Simulation summary

Q: What does SevenNet-0+D3(BJ) (machine-learned potential) give for SrMg2O3 (Immm)?
A: The formation enthalpy is -2.79 eV atom⁻¹.

Q: What does AM05 give for magnesium cadmium titanium nitride (MgCdTi$_{2}$N$_{4}$) (Pc) (remark: doubtful: it includes the strain energy of another functional's geometry)?
A: The formation enthalpy is -0.96 eV atom⁻¹.

Task: estimate the HSE result for iridium aluminum oxide (IrAlO$_{4}$) (Cmmm) (remark: doubtful: it includes the strain energy of another functional's geometry).
Answer: formation enthalpy -1.59 eV atom⁻¹

Task: estimate the TM result for CuAuSn intermetallic (F-43m) (remark: doubtful: it includes the strain energy of another functional's geometry).
Answer: formation enthalpy -0.04 eV atom⁻¹

Q: What does GGA-PBEsol give for SrPdSb (I41md)?
A: The formation enthalpy is -0.90 eV atom⁻¹.

Task: estimate the HSE result for Nb3MoWAl (Cm).
Answer: formation enthalpy -0.08 eV atom⁻¹

Task: estimate the optB88-vdW result for cesium palladium mercury chloride (Cs$_{2}$PdHgCl$_{6}$) (I4/mmm) (remark: doubtful: it includes the strain energy of another functional's geometry).
Answer: formation enthalpy -1.41 eV atom⁻¹

Q: What does GGA-PBEsol give for YSc2In2N5 (I4/mmm)?
A: The formation enthalpy is -1.10 eV atom⁻¹.

Task: estimate the GGA-PBEsol result for MnCo$_{5}$Ga$_{6}$ intermetallic (Immm).
Answer: formation enthalpy -0.28 eV atom⁻¹

Q: What does GGA-PBEsol give for Pd$_{6}$CuAl$_{2}$ intermetallic (Fmmm)?
A: The formation enthalpy is -0.61 eV atom⁻¹.

Q: What does r²SCAN+SOC give for beryllium zinc selenide (Be$_{2}$Zn$_{3}$Se$_{5}$) (R3m) (remark: doubtful: it includes the strain energy of another functional's geometry)?
A: The formation enthalpy is -0.84 eV atom⁻¹.

Task: estimate the r²SCAN+rVV10+SOC result for HfSn$_{3}$S$_{5}$Se$_{3}$ (Pm).
Answer: formation enthalpy -0.80 eV atom⁻¹

Q: What does PET-OMat-S (machine-learned potential) give for Cr$_{2}$Co$_{2}$NiPt$_{3}$ intermetallic (Fmmm)?
A: The formation enthalpy is -0.12 eV atom⁻¹.

Q: What does SevenNet-0 (machine-learned potential) give for ZnGaNO (Pmc2$_{1}$)?
A: The formation enthalpy is -0.96 eV atom⁻¹.

Q: What does GGA-PBEsol give for MgSn2O3 (C2/m)?
A: The formation enthalpy is -1.67 eV atom⁻¹.

Task: estimate the AM05 result for Ba$_{3}$SrSb$_{4}$O$_{14}$ (Amm2) (remark: doubtful: it includes the strain energy of another functional's geometry).
Answer: formation enthalpy -1.89 eV atom⁻¹

Task: estimate the r²SCAN+rVV10 result for Ni$_{2}$CuSn intermetallic (Pmmm).
Answer: formation enthalpy -0.08 eV atom⁻¹

Q: What does r²SCAN+rVV10 give for TiCoNi$_{4}$Al$_{4}$ intermetallic (Cm)?
A: The formation enthalpy is -0.60 eV atom⁻¹.

Q: What does HSE give for BeAg2SiTe4 (I-4)?
A: The formation enthalpy is -0.26 eV atom⁻¹.

Q: What does OFR2 give for CaHfNi2 (P4/mmm) (remark: doubtful: it includes the strain energy of another functional's geometry)?
A: The formation enthalpy is -0.29 eV atom⁻¹.

Q: What does rev-vdW-DF2 give for SnSSe (Pmc2$_{1}$)?
A: The formation enthalpy is -0.42 eV atom⁻¹.

Q: What does MS2 give for high tridymite (silicon dioxide)?
A: The formation enthalpy is -2.91 eV atom⁻¹.
In experiments on SiO2 (α-quartz, P3221), the formation enthalpy is -910.7 kJ/mol, or -3.1463 eV/atom (298 K).

Task: estimate the MACE-MPA-0 (machine-learned potential) result for CoNiAu$_{2}$Sn$_{8}$ intermetallic (I4/mmm).
Answer: formation enthalpy -0.12 eV atom⁻¹

Task: estimate the GGA-PBEsol result for SrCa3Pd4P4 (Pmm2).
Answer: formation enthalpy -1.04 eV atom⁻¹